DFT results

With transition-state theory on r2SCAN+rVV10 (no better than guessing on published processes), we obtain for the initial uptake of bis(ethylcyclopentadienyl)ruthenium with no inhibitor on bare Ru(0001) as against amorphous InGaZnO4 with 6.9 × 10¹⁴ OH/cm² (P_prec = 10 Pa) (remark: this method missed its lab check on sticking probabilities; first steps on ideal surfaces, not a film's selectivity; one patch of a glass that a learned potential made; the limits are for a further step that takes 1 s or no time; the slab has a lower form; this approach missed its lab check on selectivity; uptake on Ru(0001) may be too high) a log10 uptake-rate ratio, Ru(0001) over InGaZnO4, at 150 °C (lower bound) of 0.0 and a log10(uptake rate on Ru(0001) / uptake rate on InGaZnO4) at 150 °C, upper limit of 18.8.